Simulation summary

## orthorhombic Ru3Co2NiCu2 (C222)
DFT-r2SCAN results
cell length a: 5.167 Å
length of lattice vector b: 7.289 Å
length of lattice vector c: 5.180 Å